Simulation summary

r2SCAN+U gives tetragonal WTiFeO6 (space group P4_2nm, No. 102) a minimum tungsten–oxygen bond distance d_min of 1.90 Å, a minimum titanium–oxygen bond distance d_min of 1.95 Å and a minimum iron–oxygen bond distance d_min of 2.08 Å. r2SCAN meta-GGA gives tetragonal Mg2LaGe2 (space group I4/mmm, No. 139) a shortest Ge–Ge distance of 2.57 Å, a minimum magnesium–germanium bond distance d_min of 2.74 Å and a minimum lanthanum–germanium bond distance d_min of 3.35 Å. r2SCAN meta-GGA gives monoclinic RuNi6W2 (space group C2/m, No. 12) a shortest Ni–Ni distance of 2.50 Å, a minimum tungsten–nickel bond distance d_min of 2.51 Å and a minimum tungsten–ruthenium bond distance d_min of 2.55 Å. r2SCAN+rVV10 gives monoclinic YCe2K3S6 (space group C2/m, No. 12) a minimum yttrium–sulfur bond distance d_min of 2.78 Å, a minimum cerium–sulfur bond distance d_min of 2.86 Å and a minimum potassium–sulfur bond distance d_min of 3.18 Å. r2SCAN meta-GGA predicts that hexagonal Rh3TmB2 (space group P6/mmm, No. 191) has a minimum rhodium–boron bond distance d_min of 2.19 Å and a minimum thulium–boron bond distance d_min of 3.10 Å. r2SCAN+U predicts that Li2CuNiF6 (space group P21/c) has a minimum copper–fluorine bond distance d_min of 1.88 Å, a minimum lithium–fluorine bond distance d_min of 1.89 Å and a minimum nickel–fluorine bond distance d_min of 1.99 Å. r2SCAN meta-GGA gives triclinic ZnCu7Ni4 (space group P-1, No. 2) a shortest Cu–Cu distance of 2.47 Å, a minimum nickel–copper bond distance d_min of 2.48 Å, a shortest Ni–Ni distance of 2.49 Å and a minimum nickel–zinc bond distance d_min of 2.50 Å. r2SCAN meta-GGA predicts that tetragonal Zn3CuPt4La2 (space group P-4m2, No. 115) has a minimum platinum–zinc bond distance d_min of 2.50 Å, a minimum platinum–copper bond distance d_min of 2.57 Å and a minimum lanthanum–platinum bond distance d_min of 3.19 Å. r2SCAN+rVV10 predicts that monoclinic V2PaRb3Te6 (space group C2/m, No. 12) has a minimum vanadium–tellurium bond distance d_min of 2.88 Å, a minimum protactinium–tellurium bond distance d_min of 3.02 Å and a minimum rubidium–tellurium bond distance d_min of 3.53 Å. r2SCAN meta-GGA gives W2Mo (space group I4/mmm) a minimum tungsten–molybdenum bond distance d_min of 2.74 Å. r2SCAN meta-GGA predicts that TlNdAg2S3 (space group Pnma) has a minimum silver–sulfur bond distance d_min of 2.53 Å, a minimum neodymium–sulfur bond distance d_min of 2.83 Å and a minimum thallium–sulfur bond distance d_min of 3.18 Å. r2SCAN meta-GGA gives tetragonal Ta4GeP (space group P4/mcc, No. 124) a minimum tantalum–phosphorus bond distance d_min of 2.56 Å and a shortest Ge–Ge distance of 2.59 Å. r2SCAN+rVV10 gives monoclinic KCs2SbCl6 (space group P2_1/c, No. 14) a minimum antimony–chlorine bond distance d_min of 2.65 Å, a minimum potassium–chlorine bond distance d_min of 2.99 Å and a minimum cesium–chlorine bond distance d_min of 3.47 Å. r2SCAN meta-GGA gives tetragonal Fe14La2C (space group P4_2/mnm, No. 136) a minimum iron–carbon bond distance d_min of 2.03 Å, a shortest Fe–Fe distance of 2.42 Å, a minimum lanthanum–carbon bond distance d_min of 2.94 Å and a minimum lanthanum–iron bond distance d_min of 3.07 Å. r2SCAN meta-GGA predicts that monoclinic Ga3MnZr3 (space group C2/m, No. 12) has a minimum manganese–gallium bond distance d_min of 2.43 Å, a shortest Ga–Ga distance of 2.46 Å and a minimum zirconium–gallium bond distance d_min of 2.80 Å. r2SCAN meta-GGA gives monoclinic Pd2Zr3Si4 (space group C2/m, No. 12) a minimum palladium–silicon bond distance d_min of 2.35 Å and a minimum zirconium–silicon bond distance d_min of 2.71 Å. r2SCAN+U predicts that triclinic Cu3BrF4 (space group P-1, No. 2) has a minimum copper–fluorine bond distance d_min of 1.87 Å and a minimum copper–bromine bond distance d_min of 2.41 Å. r2SCAN meta-GGA predicts that CaAgAl4 (space group Cmcm) has a minimum silver–aluminum bond distance d_min of 2.56 Å, a shortest Al–Al distance of 2.69 Å and a minimum calcium–aluminum bond distance d_min of 2.98 Å. r2SCAN+rVV10 predicts that PtBrCl3 (space group Cc) has a minimum platinum–chlorine bond distance d_min of 2.28 Å and a minimum platinum–bromine bond distance d_min of 2.42 Å. r2SCAN meta-GGA gives tetragonal RhFeRbAs2 (space group I-4m2, No. 119) a minimum iron–arsenic bond distance d_min of 2.41 Å, a minimum rhodium–arsenic bond distance d_min of 2.41 Å and a minimum rubidium–arsenic bond distance d_min of 3.58 Å. r2SCAN meta-GGA gives hexagonal WZr6Te2 (space group P-62m, No. 189) a minimum zirconium–tungsten bond distance d_min of 2.71 Å and a minimum zirconium–tellurium bond distance d_min of 3.01 Å. r2SCAN meta-GGA gives tetragonal AgPt2W (space group P4/mmm, No. 123) a minimum tungsten–platinum bond distance d_min of 2.72 Å and a shortest Ag–Ag distance of 2.81 Å. r2SCAN meta-GGA gives orthorhombic SrSbO2Br (space group Cmcm, No. 63) a minimum antimony–oxygen bond distance d_min of 2.09 Å, a minimum strontium–oxygen bond distance d_min of 2.55 Å and a minimum strontium–bromine bond distance d_min of 3.22 Å. r2SCAN meta-GGA predicts that tetragonal Al5CuMn4 (space group P4/mmm, No. 123) has a minimum copper–aluminum bond distance d_min of 2.58 Å and a minimum manganese–aluminum bond distance d_min of 2.64 Å. r2SCAN+rVV10 gives triclinic C16H13N3S (space group P-1, No. 2) a minimum hydrogen–nitrogen bond distance d_min of 1.01 Å, a minimum carbon–hydrogen bond distance d_min of 1.08 Å, a minimum carbon–nitrogen bond distance d_min of 1.16 Å, a shortest C–C distance of 1.39 Å and a minimum carbon–sulfur bond distance d_min of 1.76 Å. r2SCAN meta-GGA gives LaY2PdPt2Sn3 (space group Amm2) a minimum palladium–tin bond distance d_min of 2.76 Å, a minimum platinum–tin bond distance d_min of 2.79 Å, a minimum yttrium–platinum bond distance d_min of 3.03 Å and a minimum lanthanum–platinum bond distance d_min of 3.10 Å. r2SCAN meta-GGA gives hexagonal Zn3Ru2Ca (space group P6/mmm, No. 191) a minimum ruthenium–zinc bond distance d_min of 2.57 Å and a minimum calcium–ruthenium bond distance d_min of 3.03 Å. r2SCAN meta-GGA gives SrPd2Ag3 (space group P6/mmm) a shortest Ag–Ag distance of 2.78 Å, a minimum palladium–silver bond distance d_min of 2.78 Å and a minimum strontium–palladium bond distance d_min of 3.21 Å. r2SCAN meta-GGA predicts that rock-salt silver monofluoride (space group Fm-3m, No. 225) has a minimum silver–fluorine bond distance d_min of 2.46 Å. r2SCAN meta-GGA gives orthorhombic AuNb3 (space group Cmmm, No. 65) a shortest Au–Au distance of 2.79 Å and a shortest Nb–Nb distance of 2.79 Å. r2SCAN meta-GGA predicts that orthorhombic Zn9Co4Y11 (space group Cmmm, No. 65) has a minimum cobalt–zinc bond distance d_min of 2.65 Å, a minimum yttrium–cobalt bond distance d_min of 2.78 Å, a shortest Zn–Zn distance of 2.90 Å and a minimum yttrium–zinc bond distance d_min of 3.02 Å. r2SCAN meta-GGA gives rhombohedral AlCo8Zr3 (space group R3m, No. 160) a shortest Co–Co distance of 2.41 Å, a minimum zirconium–cobalt bond distance d_min of 2.76 Å and a minimum cobalt–aluminum bond distance d_min of 2.77 Å.